DFT results

Task: estimate the PBE+SOC result for the L10 PdAu (110) surface (6.0 Å thick layer).
Answer: DOS within ~0.2 eV of EF 1.113 states/eV per atom

Task: estimate the PET-OMat-S (machine-learned potential) result for the YB6 (111) surface (space group Pm-3m, no. 221) (11.7 Å thick layer).
Answer: surface energy 1.43 J/m2

Task: estimate the MACE-MPA-0 (machine-learned potential) result for YGaO3 (space group I4/mcm, no. 140).
Answer: volume per atom 11.3 Å^3/atom

Q: What does PBE give for the Hf_{Ta} defect (site 2 of 2) in TiTa2NbC4 (space group P2/m, no. 10) (25% Hf doping)?
A: The DOS within ~0.4 eV of EF is 0.320 states/eV per atom.

Task: estimate the LDA result for TiSnO4 (space group I-4m2).
Answer: volume per atom 12.3 Å^3/atom

Q: What does LDA give for In substituting for Pb in β-PbO (space group Pbcm) (1 in 16) (remark: doubtful: it includes the strain energy of another functional's geometry)?
A: The ΔE_sub is 0.52 eV.

Q: What does rev-vdW-DF2 give for an isolated sheet of Sc2Ge2S5 (space group P-3m1, no. 164) (layer number N = 1)?
A: The conduction band minimum below the vacuum level is 5.19 eV.

Q: What does PBEsol give for the neutral V_{Na} defect in K2NaGaP2 (space group C2/c, no. 15) (24 atoms/cell) (remark: doubtful)?
A: The total magnetic moment per cell is 0.000 Bohr magnetons and the largest atomic spin magnetic moment is 0.000 Bohr magnetons.

Q: What does PBEsol give for the SnSi2N4 (010) surface (space group P21/m, no. 11) (6.1 Å thick layer)?
A: The surface energy is 2.03 J/m2.

Task: estimate the r2SCAN result for an isolated sheet of Hf2ZrS5Te.
Answer: valence band maximum below the vacuum level 5.38 eV

Task: estimate the r2SCAN result for the Mn_{Cr} defect in α-Cr2O3 (sublattice concentration 1/16) (remark: doubtful: two programs disagree under PBEsol).
Answer: largest atomic spin magnetic moment 3.727 Bohr magnetons

Q: What does PBE give for the In_{Mo} defect in TiMoN2 (space group P63/mmc, no. 194) (sublattice concentration 1/8)?
A: The unit-cell parameter a is 2.888 Å, the unit cell dimension c is 11.18 Å, the average nearest-neighbor distance at the 6-coordinate dopant site is 2.293 Å and the lattice volume change on a per-atom basis is 1.937 %.

Q: What does PBEsol give for the ordered PbS0.5Se0.5 (110) surface (space group P4mm, no. 99) (9.2 Å thick layer)?
A: The average nearest-neighbor distance is 2.825 Å, the geometric slab thickness excluding atomic radii is 5.956 Å and the minimum interatomic distance is 2.721 Å.

Task: estimate the PBEsol result for Cd3Mg2ZnTe6 (space group P31m, no. 157) (remark: doubtful).
Answer: orientationally averaged electronic relative permittivity εr,∞ 7.432 and n_avg (long-wavelength limit, mean over directions) 2.726

Q: What does PBEsol give for a neutral Al-on-Ti antisite (next to 2 Al, 3 As, 6 Pt and 4 Ti) in Ti2Pt2AlAs (space group Pmn21) (24-atom cell, from the pure elements)?
A: The energy of formation is 1.95 eV.

Q: What does SevenNet-0 (machine-learned potential) give for the P_{O} defect in rutile SnO2 (space group P42/mnm, no. 136) (+2% biaxial strain in the (001) plane, 1/16 doping)?
A: The ΔE_sub is 5.52 eV.

Task: estimate the PBE result for the (0001) surface of Pt2Bi3Sb (space group R-3) (11.9 Å film).
Answer: DOS within ~0.2 eV of EF 0.599 states/eV per atom

Q: What does PBE give for the PbSnSTe (11-20) surface (space group R3m, no. 160) (8.6 Å thick layer)?
A: The valence band maximum below the vacuum level is 4.47 eV.

Task: estimate the r2SCAN result for a film with its surfaces parallel to the (001) planes of YAs (slab thickness of about 12 Å).
Answer: E_vac − EF 3.93 eV

Task: estimate the PBE result for ordered Cd0.5Hg0.5Te (space group R3m, no. 160).
Answer: unit-cell parameter a 4.698 Å and unit cell dimension c 22.98 Å

Q: What does PBEsol give for GaBP2 (space group R3m, no. 160)?
A: The computed maximum bandgap in the neighbourhood of the Fermi energy is 0.300 eV and the computed energy gap between occupied and unoccupied states is 0.300 eV.

Q: What does PBE give for the (11-20) surface of InAl2P2As (space group P3m1) (8.0 Å film) (remark: doubtful: it includes the strain energy of another functional's geometry)?
A: The surface energy is 0.60 J/m2.

Task: estimate the PBEsol result for the Au_{Ni} defect in YNi2B2C (space group I4/mmm, no. 139) (10% Au doping).
Answer: DOS within ~0.4 eV of EF 0.427 states/eV per atom

Task: estimate the PBE result for KMnS2 (space group C2/c).
Answer: unit-cell parameter a 7.116 Å, length of lattice vector b 11.46 Å, unit cell dimension c 5.248 Å, crystal density 2.645 g/cm^3, average nearest-neighbor distance 2.473 Å and lattice angle β of the conventional cell 111.9 °

Task: estimate the PBE+D3(BJ) result for ordered W0.5Mo0.5S1.5Se0.5 (space group P3m1, no. 156).
Answer: unit-cell parameter a 3.182 Å and unit cell dimension c 24.50 Å

Task: estimate the HSE06@PBE result for the zinc-blende MgSe (110) surface (space group F-43m, no. 216) (4.2 Å thick layer).
Answer: computed direct gap Eg,dir 4.017 eV
Experimentally, bulk MgSe (zinc blende, F-43m) has a band gap of 4.05 eV (300 K).

Q: What does WC give for CuSn4 (space group Ccce, no. 68)?
A: The DOS within ~0.4 eV of EF is 0.429 states/eV per atom.

Task: estimate the HSEsol result for ordered In0.2Ga0.6Al0.2As (space group Imm2, no. 44).
Answer: computed direct gap Eg,dir 1.223 eV

Q: What does PBEsol give for the (010) surface of AgInSn (space group Cm) (4.3 Å film) (remark: doubtful: it includes the strain energy of another functional's geometry)?
A: The surface energy is 0.71 J/m2.

Task: estimate the PBE+D3(BJ) result for an isolated sheet of tetradymite-type Bi2SeTe2 (space group R-3m, no. 166) (layer number N = 1).
Answer: valence band maximum below the vacuum level 5.39 eV

Q: What does PBEsol give for Ca2Si2As3Br3 (space group Cm) (remark: without LO-TO splitting)?
A: The highest-frequency Γ mode without LO–TO splitting is 391 cm⁻¹.

Q: What does PBEsol give for Ga2AlAs3 (space group Cmc21)?
A: The computed direct gap Eg,dir is 0.835 eV.